{"compound": "bare AlN(10-10)", "system": "N atom (in C9H17N2Zr; bonded to 2 C and Zr, and to Al of the surface; one of 2 alike) of reacted ZrCp(NMe2)3 (split into C9H17N2Zr (on Al and N) and C2H6N (on Al)), coverage 0.59 per nm²", "method": "r2SCAN on r2SCAN+rVV10 geometries", "remark": "other products may be lower", "ground-state partial charge on N from Bader analysis [e]": -1.43, "q_Bader(N) with the core hole (hole charge included) [e]": -1.28, "change in adsorbate Bader electron population from the ground state to the core-hole state (overestimates electron transfer)": 0.23}
{"compound": "bare Pt(111)", "system": "reaction OMe* → H2C=O* + H* (ligand's decomposition on a metal; following MeOH → OMe* + H), 1.07 nm² cell", "method": "r2SCAN+rVV10", "remark": "its electronic state is in doubt", "activation energy Ea [eV]": 0.26, "Ea,rev [eV]": 0.34}
{"compound": "bare hexagonal La2O3(0001)", "system": "ordered monolayer of the alcohol C10H5F17O (R-OH → RO* + H*, R = 1H,1H,2H,2H-perfluorodecyl, H* on a surface anion), 2.49 molecules per nm², 1 per cell", "method": "rev-vdW-DF2", "remark": "this kind of calculation missed its lab check; such tilts were far too large; includes a rearrangement of the surface", "θ_tilt of the chains (vs surface normal) [°]": 37}
{"compound": "otherwise clean InAs(001) with the β2(2×4) reconstruction", "system": "reaction PH3(g) + CH3* → PH2* + CH4(g) (exchange with a surface group; the molecule's H atom bonds to the surface group's C atom, and the rest of the molecule stays on the surface) at a surface In atom at the trench's edge, neighbouring As site occupied by H, cell area 2.96 nm²", "method": "r2SCAN+rVV10", "remark": "not checked against measurements", "E_ads of the unreacted molecule (negative = bound) [eV]": -0.72, "reaction energy after desorption of the gaseous product, relative to the separated reactants [eV]": -0.51, "energy change from the separated reactants to the separated products, at the energetically preferred site found [eV]": -0.93, "pre-desorption reaction energy, from separated reactants to adsorbed products [eV]": -0.77, "energy needed to release the adsorbed product into the gas phase [eV]": 0.26}
{"compound": "Cl penetration into NiAl(110) (Al/Ni termination)", "system": "Cl coverage 1.4 nm⁻², inward, lowest-energy surface site → lowest-energy site at 2.15–4.3 Å depth", "method": "rev-vdW-DF2 + harmonic transition-state theory", "remark": "not checked against measurements; the saddle leads to a state with a displaced host atom", "decadic logarithm of the 200 °C rate coefficient in s⁻¹": -59.0, "decadic logarithm of the 300 °C rate coefficient in s⁻¹": -46.6, "decadic logarithm of the 400 °C rate coefficient in s⁻¹": -37.9}
{"compound": "CH2OH adsorbed on the (211) face of rhodium with an existing adlayer of 1.7 EtCp/nm²", "system": "periodic surface cell of 1.78 square nanometres", "method": "rev-vdW-DF2", "remark": "this method missed its lab check on clean surfaces", "E_form (ref. CH4(g), H2O(g), H2(g)) [eV]": 0.64}
{"compound": "α-cristobalite SiO2(101) with a single-silanol density of 4.9 nm⁻²", "system": "band of the Si-O stretch of OH bonded to Si (mixed with the motion of the slab's own bonds; one mode per cell) at the reacting site before the step O-HfCl3* + H2 → O-HfHCl2* + HCl (earlier: HfCl4 binds at O-H and loses Cl as HCl), slab model with a cell area of 1.6 nm²", "method": "HSE06-D3(BJ)", "remark": "not checked against measurements", "surface-normal component of the infrared intensity per cell [km/mol]": 26}
{"compound": "hexagonal BN", "system": "pair made of a C dopant on a N site and a C dopant on a N site (CN–CN), at the measured lattice, charge -1, spin 1/2, about C2v symmetry, nucleus: B with 1 N at 1.47 Å and 2 C at 1.48 Å, 1.48 Å from the atom with the most spin", "method": "hybrid DFT (HSE06)", "remark": "in a test radical the isotropic part was over 25% off the all-electron value", "smallest-magnitude principal value of the ¹¹B hyperfine tensor [MHz]": -17.0, "principal ¹¹B hyperfine coupling constant with the second-largest absolute value [MHz]": -20.4, "principal ¹¹B hyperfine coupling constant with the largest absolute value [MHz]": -29.6, "part of the ¹¹B hyperfine constant a_iso due to core-electron spin polarization [MHz]": 5.76}
{"compound": "antipolar o-phase (Pbca) of ZrO2 in which N replaces 3.12% of the host anions and charge-balancing vacancies take up 1.56% of the O sublattice", "system": "constrained to polar-phase (111) (ε_biaxial = -2%), own most stable orientation, Zr32O61N2 per cell", "method": "DFT (r2SCAN)", "remark": "not checked against measurements", "shortest cell edge in the pseudocubic setting [angstrom]": 5.029, "pseudocubic lattice parameter bpc, with apc ≤ bpc ≤ cpc [angstrom]": 5.079, "longest pseudocubic lattice parameter [angstrom]": 5.231}
{"compound": "amorphous indium zinc oxide with an atomic In:Zn ratio of 2:1", "system": "O atom (bonded to 1 In and 2 Zn; 2.97 Å from the defect) at interstitial H (charge -1; as H on metal; nearest metals In at 1.8 Å, In at 1.9 Å, Zn at 2.9 Å, In at 3.0 Å and In at 3.2 Å)", "method": "DFT (r2SCAN)", "remark": "such values missed their lab check; a learned potential made the glass; usually not the lowest form at this charge", "¹⁷O QCC (C_Q) [MHz]": 4.69, "ηQ": 0.22}
{"compound": "interstitial O in amorphous Ga-Zn oxide (Ga:Zn = 5:1)", "system": "charge -2, as an oxide ion, with O bonded to Ga at 1.84 Å, Ga at 1.86 Å, Zn at 1.97 Å", "method": "DFT (r2SCAN)", "remark": "a learned potential made the glass", "highest harmonic LVM wavenumber of the defect in a rigid host [cm-1]": 678, "AIM charge q(O) of that atom [e]": -1.31}
{"compound": "W adatom on Ta(100)", "method": "transition-state theory on r2SCAN+rVV10", "remark": "this method missed its lab check on barriers; the prefactor is assumed, and may be tenfold off", "rate constant kex(25 °C) per path for exchange with a surface atom [s⁻¹]": 1.3e-23, "rate constant kex(100 °C) per path for exchange with a surface atom [s⁻¹]": 1.6e-16, "rate constant kex(250 °C) per path for exchange with a surface atom [s⁻¹]": 2e-08, "rate constant kex(400 °C) per path for exchange with a surface atom [s⁻¹]": 0.00063}
{"compound": "amorphous gallium zinc oxide with an atomic Ga:Zn ratio of 1:2", "system": "O atom (bonded to 4 Zn; 2.70 Å from the defect) at an O vacancy holding one H (charge +1; as H on metal; the missing O was bonded to 1 Ga and 3 Zn; nearest metals Zn at 1.7 Å, Zn at 2.3 Å, Zn at 2.5 Å, Zn at 2.6 Å and Ga at 3.3 Å)", "method": "DFT (r2SCAN)", "remark": "not checked against measurements; a learned potential made the glass; includes a lasting rearrangement of the glass; without the cell's charged background, about 0.2 eV higher per unit of positive charge; with the core hole its sign may differ", "initial-state contribution to the O 1s binding energy shift from the average over O atoms in the defect-free film [eV]": -0.21, "ΔEB(O 1s, initial state) with respect to the same site in the defect-free cell [eV]": 0.14}
{"compound": "cleavage of AlH(CH3)2* into Al(CH3)2* + H* on an Al3Ta(110) slab terminated by Al and pre-covered by 3.6 N(CH3)2 per nm²", "system": "periodic surface cell of 1.4 square nanometres", "method": "harmonic transition-state theory on RPBE//rev-vdW-DF2", "remark": "the layer rearranges into a higher form than its reference, and a lower one may exist", "log10 of the reverse rate constant in s⁻¹ at 300 °C, per site at unit coverages": 6.1}
{"compound": "near-interface Hf_Si in the HfO2/Si(001) system", "system": "8.1 Å into the Si from interface 2, the lower (001) face of Si against HfO2, at a site bonded to 4 Si", "method": "TASK", "remark": "one site in one model; one charge is only metastable; includes a wider rearrangement of the stack; its depth differs with its charge", "energy of the +2/+1 charge transition level above the valence-band maximum of silicon [eV]": -0.21, "energy of the +2/0 charge transition level above the valence-band maximum of silicon [eV]": -0.42, "energy of the +1/0 charge transition level above the valence-band maximum of silicon [eV]": -0.63}
{"compound": "reaction Al(N(CH3)2)2(acac)* → Al(N(CH3)2)(acac)* + N(CH3)2* on Al-terminated Ni2Al3(10-11)", "system": "acac: acetylacetonate", "method": "harmonic transition-state theory on optB88-vdW//rev-vdW-DF2", "remark": "the same calculation in rev-vdW-DF2 missed its lab check on barriers", "log10 of the rate constant of the forward reaction in s⁻¹ at 200 °C": 8.2, "log10 of the rate constant of the forward reaction in s⁻¹ at 300 °C": 9.1, "log10 of the rate constant of the forward reaction in s⁻¹ at 400 °C": 9.8, "log10 of the reverse rate constant in s⁻¹ at 300 °C, per site at unit coverages": 8.2, "log₁₀ of the surface reaction probability per collision from the gas phase at 300 °C": 0.0}